Calculated properties

Calculations on the etch step (*Si)SiCl3 + Cl2(g) → *SiCl + SiCl4(g) (Cl2 breaking the last Si-Si back bond) on Si(111) with one H bonded to every outermost Si atom (lateral cell area of 1.15 nm²) with transition-state theory on rev-vdW-DF2//r2SCAN+rVV10 (remark: r2SCAN+rVV10 missed its lab check on barriers; a lower path may exist) yield a log10 of the pseudo-first-order rate constant in s⁻¹ per free site, from the gas at 1 Torr and 25 °C of -10.8, a log10 of the pseudo-first-order rate constant in s⁻¹ per free site, from the gas at 1 Torr and 250 °C of -5.2, a log10 of the pseudo-first-order rate constant in s⁻¹ per free site, from the gas at 1 Torr and 600 °C of -2.0, a log10 of the kinetic constant in s⁻¹ for the adsorbed molecule passing over the barrier at 25 °C of -5.0, a log10 of the kinetic constant in s⁻¹ for the adsorbed molecule passing over the barrier at 250 °C of 2.3 and a log10 of the kinetic constant in s⁻¹ for the adsorbed molecule passing over the barrier at 600 °C of 6.2.
Calculations on the etch step (*Ge)2(*GeCl)GeCl + HF(g) → (*Ge)2(*GeCl)GeF + HCl(g) (HF replacing Cl) on Ge(100)(2×1) with two Cl atoms per dimer (one on each Ge) (periodic slab with a lateral area of 1.28 nm²) with transition-state theory on HSE06-D3(BJ)//r2SCAN+rVV10 (remark: r2SCAN+rVV10 missed its lab check on barriers) yield a common logarithm of the rate in s⁻¹ per empty site for crossing the barrier from the gas at 1 Torr and 25 °C of -11.5, a common logarithm of the rate in s⁻¹ per empty site for crossing the barrier from the gas at 1 Torr and 250 °C of -5.4, a common logarithm of the rate in s⁻¹ per empty site for crossing the barrier from the gas at 1 Torr and 600 °C of -2.1, a log base 10 of the per-second reaction rate constant of the adsorbed species at 25 °C of -4.9 and a log base 10 of the per-second reaction rate constant of the adsorbed species at 250 °C of 2.6.
Calculations on the reaction SiH2Cl2(g) → SiHCl2* + H* (dissociative adsorption; SiHCl2 goes to the Ge atom and H to the Si atom) at two bonded surface atoms (bare Si and bare Ge) on Si(110) surface with all other surface sites capped by H (1.25 nm² slab cell) with transition-state theory on HSE06-D3(BJ)//r2SCAN+rVV10 with a ωB97M-V cluster correction (remark: r2SCAN+rVV10 missed its lab check on barriers) yield a lg(r/s⁻¹) per free surface site, gas → TS, 1 Torr, 400 °C of 0.1, a lg(r/s⁻¹) per free surface site, gas → TS, 1 Torr, 600 °C of 0.3, a lg(r/s⁻¹) per free surface site, gas → TS, 1 Torr, 800 °C of 0.5, a lg(r/s⁻¹) per free surface site, gas → TS, 1 Torr, 1000 °C of 0.7, a log10[k(400 °C)/s⁻¹], starting from the adsorbed state of 7.7 and a log10[k(600 °C)/s⁻¹], starting from the adsorbed state of 8.6.
With transition-state theory on RPBE//r2SCAN+rVV10, we obtain for the reaction O-Mo(NtBu)2(NMe2)* + H2O → O-Mo(NtBu)2(OH)* + HNMe2 (co-reactant's ligand exchange; following O-H* + Mo(NtBu)2(NMe2)2 → O-Mo(NtBu)2(NMe2)* + HNMe2; the grafted Mo is bonded to one O of the surface) on α-cristobalite SiO₂(101) with 4.9 single Si-OH groups per nm² (1.63 nm² slab cell) (remark: r2SCAN+rVV10 missed its lab check on barriers; the products lie above the transition state) a lg(r/s⁻¹) per free surface site, gas → TS, 1 Torr, 100 °C of -5.5, a lg(r/s⁻¹) per free surface site, gas → TS, 1 Torr, 200 °C of -4.2, a lg(r/s⁻¹) per free surface site, gas → TS, 1 Torr, 300 °C of -3.2, a lg(r/s⁻¹) per free surface site, gas → TS, 1 Torr, 400 °C of -2.6, a log10[k(100 °C)/s⁻¹], starting from the adsorbed state of 2.3 and a log10[k(200 °C)/s⁻¹], starting from the adsorbed state of 4.3.